DFT results

Within r²SCAN+U, monoclinic Cu<sub>16</sub>In<sub>7</sub>ZrO<sub>32</sub> [No. 5] (remark: the magnetic order is undecided) is found to have a magnetic moment of 0.16 μB per atom.
Within r²SCAN, orthorhombic Mn<sub>2</sub>FePb<sub>3</sub>(001) [No. 65] is found to have a surface energy of 0.69 J/m².
ScSn7O16 [Immm] was studied in r²SCANh, where its density equals 6.50 g/cm³ and its energy above competing phases equals 81 meV/atom.
Within r²SCAN, hexagonal Hf<sub>5</sub>Si<sub>3</sub>N(11-22) [No. 193] is found to have a surface energy of 2.02 J/m².
Within r²SCAN, langasite-type Ca<sub>3</sub>Ga<sub>3</sub>NbSi<sub>2</sub>O<sub>14</sub>(10-10) is found to have a surface energy of 1.01 J/m².
C on S's site in AsS2 [P21] was studied in the study of a defect (r²SCAN+rVV10, against HSE06's band edges), where its defect's formation energy in mid-gap, under the growth that favours it equals 2.55 eV.
tetragonal Mg<sub>3</sub>Zn<sub>12</sub>SiSe<sub>16</sub> [No. 119] was studied in r²SCANh, where its magnetic moment equals 0.00 μB per atom.
Within r²SCAN, orthorhombic Ba<sub>2</sub>La<sub>2</sub>Se<sub>5</sub> [No. 63] is found to have a formation energy of -2.34 eV per atom.